DFT results

Compound; System; Method; Remark; Result
non-crystalline SiO2 bearing 4.1 fluorine atoms per nm²; "etch step (*O)SiF3 + NF3(g) → *ONF2 + SiF4(g) (NF3 breaking the last Si-O back bond; once the site has reacted with 1 HF), Si site with initial Si-F bond lengths of 1.56, 1.57 and 1.57 Å and Si-O of 1.61 Å, cleavage of the 1.61 Å bond, 1.45 nm² surface cell"; transition-state theory on r2SCAN+rVV10; "this method missed its lab check on barriers; a lower path may exist; one patch of a glass that a learned potential made; one site of one small amorphous model; the surface is metastable, as it has a lower form"; "log10 of the rate of crossing the barrier in s⁻¹ (from the gas at 1 Torr, per free site, 25 °C) -27.2; log10 of the rate of crossing the barrier in s⁻¹ (from the gas at 1 Torr, per free site, 250 °C) -14.8; log10 of the rate of crossing the barrier in s⁻¹ (from the gas at 1 Torr, per free site, 600 °C) -8.1; log10 of the rate constant of crossing the barrier in s⁻¹ (from the adsorbed state, 25 °C) -19.8; log10 of the rate constant of crossing the barrier in s⁻¹ (from the adsorbed state, 250 °C) -6.5"
fluorinated monoclinic ZrO2(-111), with 18.0 F per nm²; ligand transfer F* + SiHCl(CH3)2 → H* + SiFCl(CH3)2, which hands H to a top Zr atom (originally bonded to 5 F and 3 O), 1.33 nm² cell; transition-state theory on RPBE//r2SCAN+rVV10; "r2SCAN+rVV10 missed its lab check on barriers; the starting site has a lower form; the surface is metastable, as it has a lower form"; "log10 of the rate of crossing the barrier in s⁻¹ (from the gas at 1 Torr, per free site, 150 °C) -19.0; log10 of the rate of crossing the barrier in s⁻¹ (from the gas at 1 Torr, per free site, 250 °C) -15.4; log10 of the rate of crossing the barrier in s⁻¹ (from the gas at 1 Torr, per free site, 350 °C) -13.0"